Calculated properties

Pt3Au6ZnHg2 [Cmm2], -2% biaxial strain in the (100) plane | HSE06 (remark: doubtful) | elastic strain energy: 5.485 meV per atom
rock-salt ZrN, (111) biaxial strain, ε = -1.6% | PBEsol (remark: doubtful) | elastic strain energy: 7.865 meV per atom